Calculated properties

crystal; case; theory; remark; result
hydroxylated α-cristobalite SiO2(101) (4.9 OH/nm², single silanols); etch step (*O)SiF(CH3)2 + HF(g) + NH3(g) → *OH + NH3(g) + SiF2(CH3)2(g) (HF breaking the last Si-O back bond, with NH3 as the proton's relay), 1.63 nm² supercell; r2SCAN+rVV10; "not checked against measurements; a proton is already shared or passed in the adsorbed state"; co-adsorption energy of both molecules before reaction (negative if bound) -1.86 eV
β-Si3N4(0001) with 6.0 NH2 and 6.0 NH per nm²; etch step (*N)2(*NH)SiF + HF(g) + iPrOH(g) → (*N)2SiF2···*NH2 + CH3(CH(CH3)(OH))(g) (HF adding across the Si-N back bond (to *NH), with iPrOH as the proton's relay), 1.50 nm² cell; RPBE//r2SCAN+rVV10; not checked against measurements; "co-adsorption energy of both molecules before reaction (negative if bound) -0.34 eV; reaction energy (from the separated reactants to the separated products) 0.68 eV; reaction energy (from the separated reactants to the adsorbed products, before desorption) 0.59 eV; desorption energy of the gaseous product 0.09 eV"